Computed values

| Crystal | Space group | Case | Method | Remark | Result |
|---|---|---|---|---|---|
| BC2P | P2221 | -2.4% uniaxial strain along [100] | PBE+D3(BJ) | doubtful: it includes the strain energy of another functional's geometry | strain energy 4.052 meV atom⁻¹ |
| GeSi2N4 | Pm | +2.25% shear strain between [001] and [010] | GFN1-xTB (tight binding) | - | strain energy 1.170 meV atom⁻¹; shear stress 1.411 GPa |
| YGaAl2O6 | R32 | +2% biaxial strain in the (0001) plane | SevenNet-l3i5 (machine-learned potential) | - | strain energy 9.940 meV atom⁻¹; avg. in-plane stress (+ = tension) 7.313 GPa |
| SSeZn₂ | P3m1, #156 | (0001) in-plane biaxial strain of -3.6% | SevenNet-0 (machine-learned potential) | - | strain energy 22.26 meV atom⁻¹; avg. in-plane stress (+ = tension) -4.672 GPa |
| anatase (O₂Ti) | - | (001) in-plane biaxial strain of +0.75% | Buckingham (force field) | - | strain energy 1.674 meV atom⁻¹; avg. in-plane stress (+ = tension) 3.125 GPa |
| CuPt-ordered AlInP₂ | R3m, #160 | (0001) in-plane biaxial strain of -3% | DFT (PBE) | - | strain energy 21.04 meV atom⁻¹; avg. in-plane stress (+ = tension) -4.951 GPa |
| GaInO₃ | Cm, #8 | +3% biaxial strain in (100), no Poisson relaxation | PET-OMAD-S (machine-learned potential) | - | strain energy 22.32 meV atom⁻¹; avg. in-plane stress (+ = tension) 9.191 GPa |
| smithsonite (CO₃Zn) | R3̄c, #167 | uniaxially strained by +1.5% along [11̄00] | DFT (PBEsol) | - | strain energy 1.126 meV atom⁻¹; uniaxial stress (tension positive) 2.767 GPa |
| GeSi | Cm, #8 | (001) in-plane biaxial strain of +2.4% | GFN1-xTB (tight binding) | - | strain energy 10.65 meV atom⁻¹; avg. in-plane stress (+ = tension) 2.991 GPa |
| WC-type AsTa | - | (0001) in-plane biaxial strain of -1.5% | PET-MAD-S 1.6 (machine-learned potential) | - | strain energy 5.814 meV atom⁻¹; avg. in-plane stress (+ = tension) -3.678 GPa |
| MgO₆Si₂Zn | R3, #146 | (101̄0) in-plane biaxial strain of +1.5% | MACE-MPA-0 (machine-learned potential) | - | strain energy 4.175 meV atom⁻¹; avg. in-plane stress (+ = tension) 4.681 GPa |
| CdMg3S2Se2 | Cmm2 | +0.75% biaxial strain in the (001) plane | PET-OMAD-S (machine-learned potential) | - | strain energy 0.373 meV atom⁻¹; avg. in-plane stress (+ = tension) 0.309 GPa |
| HfO₈Ti₃ | P2/m, #10 | (001) in-plane biaxial strain of -2.4% | GFN1-xTB (tight binding) | - | strain energy 8.224 meV atom⁻¹; avg. in-plane stress (+ = tension) -5.612 GPa |
| BaHf₂O₆Sr | P4/mmm, #123 | uniaxially strained by +1% along [110] | PET-OMAD-S+D3(BJ) (machine-learned potential) | - | strain energy 1.041 meV atom⁻¹; uniaxial stress (tension positive) 2.402 GPa |
| B₂HgO₆Sr₂ | R3̄m, #166 | (0001) in-plane biaxial strain of -3% | PET-OMAD-S+D3(BJ) (machine-learned potential) | - | strain energy 19.79 meV atom⁻¹; avg. in-plane stress (+ = tension) -8.757 GPa |
| 4H-Ge | P63/mmc | +1.2% biaxial strain in the (0001) plane | PET-OMat-S (machine-learned potential) | - | strain energy 2.876 meV atom⁻¹; avg. in-plane stress (+ = tension) 1.562 GPa |